Crystal, Space group, System, Theory, Remark, Result, expt.
α-AgGaO2, R-3m, -1% biaxial strain in the (0001) plane, DD-r2SCANH, -, calculated VBM–CBM gap 2.31 eV, "unstrained AgGaO2 (α, delafossite, R-3m): band gap 2.38 eV"
LaYO2BrI, Imm2, -, r2SCAN+D3(BJ), -, formation energy from the elements -3.28 eV per atom, -
B2 IrAl, -, -1.5% uniaxial strain along [001], HSE06, -, average DOS within approximately ±0.2 eV of the Fermi level 0.146 states/eV per atom; energy difference ΔE with respect to the unstrained lattice 3.660 meV atom⁻¹; uniaxial stress σ (positive in tension) -5.782 GPa, -
TaRhNi, "P6_3/mmc, hexagonal", -, HSE06, -, lowest optical phonon frequency at Γ (imaginary shown as negative) 92.15 cm-1, -
lithium indium diselenide (LiInSe2), "P-4m2, tetragonal", -, HSE06, -, calculated minimum direct band gap 2.204 eV; directionally averaged hole effective mass (harmonic mean) 0.480 m0, "LiInSe2 (orthorhombic, Pna21): band gap 2.86 eV (direct)"
lithium zinc phosphate (LiZnPO4), "I-4, tetragonal", -, MACE-MPA-0 (machine-learned potential), -, formation energy from the elements -2.29 eV per atom, -
Zr4AuIn3, "P4/mmm, tetragonal", -, PBEsol, -, average DOS within approximately ±0.2 eV of the Fermi level 0.629 states/eV per atom; shear modulus (VRH average) 53.83 GPa; Hill-averaged Young's modulus 139.2 GPa; c11 166.6 GPa; c12 73.49 GPa; c13 92.35 GPa, -
CdSiF6, R-3, -, r2SCAN+D3(BJ)-ATM, -, formation energy from the elements -3.10 eV per atom, -
ordered TaGa0.5Al0.5, "C2, monoclinic", -, HISS, -, calculated VBM–CBM gap 0.00 eV, -
Nb4ZnSiC2, P-6m2, -, SevenNet-0 (machine-learned potential), -, shear modulus (VRH average) 55.30 GPa; Hill-averaged Young's modulus 149.0 GPa; c11 217.4 GPa; c12 115.3 GPa; c13 140.8 GPa; c33 240.2 GPa, -
IrAlF6, "R-3, rhombohedral", -, PET-OMat-S (machine-learned potential), -, "c44 65.79 GPa; Poisson's ratio (Hill) 0.146; polycrystalline P-wave velocity 3.989 km/s; speed of sound (shear waves, polycrystal) 2.567 km/s; Debye temperature (elastic) 366.0 K", -
Pt2CuAl, Cmmm, -, LDA, -, average volume per atom 13.4 Å³ per atom, -
MnGaP2O8, "C2, monoclinic", -, PET-OMat-S (machine-learned potential), -, bulk modulus K 20 GPa, -
MgMnSn, "P4/nmm, tetragonal", -, r2SCAN, -, net magnetization 0.00 μB per atom, -
Na2PbSnCl6, "R3, rhombohedral", -3% uniaxial strain along [0001], PBE0, -, calculated VBM–CBM gap 5.03 eV, -
Ta3NbMo2C6, P3m1, -, PET-OMAD-S (machine-learned potential), -, "c44 188.6 GPa; Poisson's ratio (Hill) 0.290; polycrystalline P-wave velocity 6.594 km/s; speed of sound (shear waves, polycrystal) 3.588 km/s; Debye temperature (elastic) 540.8 K", -
ordered Ga0.625In0.375P, "P3m1, trigonal", -, MACE-MPA-0 (machine-learned potential), -, bulk modulus K 72 GPa, -
Y2RuMg, "P4/mmm, tetragonal", -, PBEsol, -, "direction-averaged ρλ 16.19 10⁻¹⁶ Ω m²; ρλ figure of merit for basal-plane transport 18.77 10⁻¹⁶ Ω m²; ρλ product along [001] 12.70 10⁻¹⁶ Ω m²; Poisson's ratio (Hill) 0.301; polycrystalline P-wave velocity 4.139 km/s; speed of sound (shear waves, polycrystal) 2.209 km/s", -
MoCu4, "I4/m, tetragonal", -, PET-OMat-S (machine-learned potential), -, average volume per atom 12.8 Å³ per atom, -
Ir2Rh2Cu, "Cm, monoclinic", -, HISS, -, average DOS within approximately ±0.2 eV of the Fermi level 0.711 states/eV per atom, -
ordered Zn0.5Cd0.5At2, "P222_1, orthorhombic", -, optB88-vdW, -, average volume per atom 42.2 Å³ per atom, -
Mg5SeS2Te2, "Imm2, orthorhombic", -, r2SCAN, -, S–neighbour distance averaged over the 4 closest atoms 2.488 angstrom, -
Y4AlGa3O12, "P-1, triclinic", -, r2SCAN, -, calculated VBM–CBM gap 5.23 eV, -
TiTa2, "I4/mmm, tetragonal", -, HSE06, doubtful: it relaxed to a cell whose proportions differ from the given one's by over 8%, formation energy from the elements 0.11 eV per atom, -
Fe6Al3VSi2, "Cmmm, orthorhombic", -, HISS, -, calculated VBM–CBM gap 0.00 eV, -
silver gallium selenide (AgGaSe2), "P-4m2, tetragonal", -, HSE06, doubtful: it includes the strain energy of another functional's geometry, structural energy difference relative to the I-42d form 33.51 meV atom⁻¹, -
MgZn3O2S2, "Pmm2, orthorhombic", -, evGW@r2SCAN, -, calculated VBM–CBM gap 2.93 eV, -
Cs2Al2N2S, "C2/m, monoclinic", -, LDA, doubtful, directionally averaged hole effective mass (harmonic mean) 0.904 m0, -
TaNbMo2P4, "Pmm2, orthorhombic", -, PBEsol, -, bulk resistivity at room temperature 15.3 uOhm cm, -
YAu2AgGa2, "P-3m1, trigonal", -, r2SCAN, -, cell parameter a 4.458 angstrom; lattice parameter c 6.634 angstrom; density 10.62 g/cc; mean distance to the closest neighbouring atom 2.728 angstrom, -
InAuSn, "F-43m, cubic", on the lattice of InNiSn, r2SCAN, -, average DOS within approximately ±0.2 eV of the Fermi level 0.229 states/eV per atom; average band velocity magnitude at EF 11.99 10⁵ m/s; orientationally averaged unscreened plasma frequency 6.735 eV; direction-averaged ρλ 13.93 10⁻¹⁶ Ω m², -
ordered SrTe0.25Se0.75, "P4/mmm, tetragonal", -, r2SCAN, -, average volume per atom 32.7 Å³ per atom, -